First-principles data

Task: estimate the ωB97X-D3(BJ) result for gaseous GaH3(NHMe2)⁺ (doublet, in loosely held pieces, cation of: (dimethylamine)trihydridogallium).
Answer: q_Hirshfeld(Ga) 0.38 e and Hirshfeld spin on Ga 0.77

Q: What does transition-state theory on r2SCAN-D4//PBE0-D3(BJ) give for the gas-phase reaction Be(NEtMe)2 → BeH(NEtMe) + MeN=CHMe (remark: not checked against measurements; the saddle lies below the separated products)?
A: The log10 of the high-pressure-limit rate constant in s⁻¹ at 200 °C is -3.1, the log10 of the high-pressure-limit rate constant in s⁻¹ at 300 °C is -0.2 and the log10 of the high-pressure-limit rate constant in s⁻¹ at 400 °C is 1.8.

Task: estimate the DD-RSH-CAM result for a Ni_i center in ordered Ge0.25Si0.75 (P-4m2) (an ordered alloy) (remark: a lower state may be missing; this method missed its lab check).
Answer: most positive thermodynamically stable charge state 1 e and lowest thermodynamically stable charge state 0.00 e

Task: estimate the DFT (PBEsol) result for vacancy-compensated Ba-doped Pca2₁ HfO2, Ba on 3.12% of cation sites and vacancies on 1.56% of O sites ((111) film at -3% biaxial strain, one quasi-random Hf31BaO63 cell, single domain, axis 1 the long one and 3 along the polarization as counted from fluorite) (remark: not checked against measurements).
Answer: C44 90 GPa, C55 96 GPa and C66 129 GPa

Task: estimate the transition-state theory on r2SCAN+rVV10 result for HfCl4 adsorbed on a full inhibitor layer of CF3COOH (bound by CF3COOH + NH2* → C2O2F3* + NH3; 3.4 per nm²) on a-Si3N4 surface bearing 4.3 NH2 groups and 4.3 NH groups per nm² (1.16 nm² cell, gas at 10 Pa) (remark: not checked against measurements; one patch of a glass that a learned potential made; the slab has a lower form; with estimated vibrations).
Answer: log₁₀ of the equilibrium fractional surface coverage of the undissociated molecule at 250 °C, reactions excluded -4.2

Task: estimate the ωB97M-V//ωB97X-D3(BJ) result for the gas-phase dissociative ionization e⁻ + Si(GeH3)(OMe)3 → Si(OMe)3 + GeH3⁺ + 2 e⁻ (remark: not checked against measurements).
Answer: minimum energy thermochemically required for the reaction at 0 K 11.23 eV

Q: What does DFT (PBEsol) give for v_O-S_O in HfO2 (Pca2_1) (in the lowest form on its migration path) (remark: a rival form or path lies close; not checked against measurements)?
A: The lowest of the three principal elastic dipole components, charge +2, Fermi level pinned to the VBM (positive = lattice dilation) is 8.1 eV, the middle principal elastic dipole moment at charge +2, Fermi level at VBM (sign convention: positive expands the crystal) is 17.6 eV and the P_max(q = +2, EF = E_VBM), largest eigenvalue of the elastic dipole tensor (positive = expansion) is 22.6 eV.

Task: estimate the transition-state theory on ωB97M-V//r2SCAN+rVV10 result for the reaction O-[C4H12NSi]* + AlMe2(OiPr) → O-AlMe(OiPr)* + [C4H12NSi]Me (AlMe2(OiPr) = isopropoxodimethylaluminium) at a full inhibitor layer of bis(dimethylamino)dimethylsilane (bound by SiMe2(NMe2)2 + H* → SiC4H12N* + C2H7N; 1.8 per nm²), less one molecule per cell, on a-Al2O3 with a surface OH coverage of 7.2 per nm² (1.11 nm² cell, gas at 10 Pa) (remark: not checked against measurements; from a constrained structure, not a true saddle; one patch of a glass that a learned potential made; other bonds change too; the slab has a lower form; with estimated vibrations).
Answer: log10 of net reaction events per site per second at 150 °C, disregarding competing reactions -7.3, log10 of net reaction events per site per second at 250 °C, disregarding competing reactions -3.4 and log10 of net reaction events per site per second at 350 °C, disregarding competing reactions -0.8

Task: estimate the DD-PBE0 on HSE06 geometries result for F_i-C_i in Si (charge 0, spin 1/2, about Cs symmetry, nucleus: Si with 1 F at 1.66 Å, 1 C at 1.79 Å and 2 Si at 2.31 Å, 1.79 Å from the atom with the most spin) (remark: sensitive to the k-mesh; the isotropic part lacks core polarization).
Answer: Fermi-contact hyperfine coupling a for silicon-29 31.3 MHz and silicon-29 dipolar hyperfine coupling constant (A∥ − A_iso)/2 -0.17 MHz

Q: What does scalar-relativistic r2SCAN give for the N–Br pair (neutral atoms, isolated) (lowest electronic state found, relative to the separate atoms) (remark: not checked against measurements)?
A: The E_int at R = 0.125 Å is 11490.7 eV, the E_int at R = 0.15 Å is 8270.6 eV, the E_int at R = 0.2 Å is 4751.0 eV, the E_int at R = 0.25 Å is 3046.1 eV, the E_int at R = 0.3 Å is 2065.1 eV and the E_int at R = 0.35 Å is 1412.8 eV.

Q: What does ωB97M-V//PBE0-D3(BJ) give for the gas-phase reaction Ir(hfac)(CO)2 → Ir(hfac)(CO) + CO (hfac: hexafluoroacetylacetonato) (remark: not checked against measurements)?
A: The reaction enthalpy for bond cleavage at 298 K is 275.7 kJ/mol, the ΔG_rxn at 298 K and 1 bar is 227 kJ/mol, the ΔG_rxn at 500 K and 1 bar is 193 kJ/mol and the ΔG_rxn at 700 K and 1 bar is 159 kJ/mol.

Q: What does rev-vdW-DF2 give for adsorbed CHCHC on Mo(321)?
A: The net Bader charge of the adsorbate is -1.47 e, the adsorption-induced work function change at a coverage of one adsorbate per 1.11 nm² is -0.09 eV and the highest unscaled harmonic adsorbate frequency ω_max is 2981 cm⁻¹.

Task: estimate the PBEsol on rescaled r2SCAN geometries result for a freestanding 0.64 nm thick membrane with (001) surface orientation, made of TiSi2 (Fddd) (with a the shortest axis and c the longest, 3 atomic layers, with 5.1 Cl atoms/nm² adsorbed in an ordered layer on the top face, 300 K, current along [1-10]) (remark: not checked against measurements).
Answer: ballistic conductance per unit width for a Fermi level shift of -0.2 eV 3.22 G₀/nm, ballistic conductance per unit width for a Fermi level shift of -0.1 eV 4.15 G₀/nm, ballistic conductance per unit width for a Fermi level shift of +0.1 eV 5.15 G₀/nm and ballistic conductance per unit width for a Fermi level shift of +0.2 eV 4.99 G₀/nm

Task: estimate the rev-vdW-DF2 result for PtI(ad) → Pt(ad) + I(ad) on PtSi(011) (Si termination, b < a < c) (remark: this method puts whole depositions too far uphill).
Answer: reaction energy with each species adsorbed separately 0.16 eV

Task: estimate the r2SCAN meta-GGA result for W substituting for Si at the (011) twin boundary in MnP-type NiSi (most stable site, one solute atom per 0.66 nm²).
Answer: distance from the W solute to the nearest Ni atom 2.38 Å, distance from the W solute to the nearest Si atom 2.54 Å, Bader charge of solute W 0.74 e and Voronoi cell volume of the W solute 13.7 Å³

Q: What does PBEsol on HSE06 geometries give for interstitial H (charge +1; 0.4 Å into the amorphous Al2O3 from the interface; nearest its centre are H at 0.0 Å, O at 1.0 Å and O at 1.6 Å) in a stack of amorphous SiO2 capped with amorphous Al2O3 (remark: atoms' shifts narrowly missed their lab check; one small model of the interface)?
A: The initial-state contribution to the defect-induced O 1s binding-energy shift of an atom 1.0 Å from the defect's center is 3.05 eV, the initial-state contribution to the defect-induced O 1s binding-energy shift of an atom 1.6 Å from the defect's center is 1.29 eV, the initial-state contribution to the defect-induced Al 2p binding-energy shift ΔEB of an individual atom 2.4 Å from the defect center (algebraically lower of 2 distinct shifts at that distance) is 1.24 eV, the defect-induced Al 2p BE shift without final-state effects (one atom 2.4 Å from the defect center, higher signed value of the 2 site types there) is 1.39 eV, the initial-state contribution to the defect-induced O 1s binding-energy shift of an atom 2.4 Å from the defect's center is 0.67 eV and the initial-state contribution to the defect-induced Si 2p binding-energy shift of an atom 2.5 Å from the defect's center is 0.72 eV.